Calculated properties

Within GFN1-xTB (tight binding), AlB3N4 [P3m1] (biaxial ε∥ = +1%, (11-20) plane) is found to have a calculated smallest direct gap of 0.957 eV.
Ruddlesden–Popper Sr3Ti2O7 [I4/mmm] was studied in DFT-PBE, where its electron effective mass equals 0.62 m_e.
strontium sulphide (SrS) [Fm-3m] (lattice parameters set to SrSe values) was studied in GW (G0W0 from PBEsol), where its calculated band gap equals 4.18 eV. In the lab, unstrained SrS (rock salt, Fm-3m) shows a band gap of 4.3 eV (indirect).
W3Ti [R-3m] was studied in DFT-PBEsol, where its density equals 15.97 g/cm³, its mean distance to the nearest neighbour equals 2.717 Å, its lattice constant a equals 8.859 Å, its lattice constant c equals 2.751 Å and its mean distance from the Ti site to its 8 nearest neighbours equals 2.725 Å.
TiPtSi2 [Pmn21] (biaxial ε∥ = +1.5%, (001) plane) was studied in DFT-PBE, where its density of states within about 0.2 eV of the Fermi level equals 0.451 states/eV per atom, its energy relative to the unstrained cell equals 4.694 meV/atom and its mean in-plane stress, positive in tension equals 3.430 GPa.
Y2NP [R-3m] was studied in DFT-PBEsol, where its lattice constant a equals 3.653 Å, its lattice constant c equals 18.51 Å, its density equals 5.189 g/cm³, its mean distance to the nearest neighbour equals 2.559 Å, its shortest distance from Y to its first shell of neighbours equals 2.500 Å and its longest distance from Y to its first shell of neighbours equals 2.736 Å.
Within WC, a free-standing 2D crystal of ordered GeS0.5Se0.5 is found to have an ionization potential of 4.24 eV.
A free-standing 2D crystal of SnSSe (uniaxial strain of +2.4% parallel to the shortest primitive vector, no Poisson relaxation) was studied in DFT (r2SCAN), where its hole mass (harmonic mean over directions) equals 0.424 m_e, its energy relative to the unstrained cell equals 4.891 meV/atom and its uniaxial stress, positive in tension equals 1.588 N/m.
ordered SnS0.25Se1.75 [Pm] was studied in r²SCAN+D3(BJ), where its formation energy equals -0.45 eV/atom.
Within DFT-PBEsol, ordered Mg0.5Zn0.5O [R3m] is found to have an electron effective mass of 0.24 m_e.
Within PBE+D3, Mg2SnSiN4 [I-4] (remark: doubtful: it includes the strain energy of another functional's geometry) is found to have a formation energy of -0.77 eV/atom.
Within hybrid DFT (HSE06), a free-standing 2D crystal of Sn2BiNbO6 (biaxial strain ε∥ = +3.2%) is found to have an ionization potential of 6.07 eV.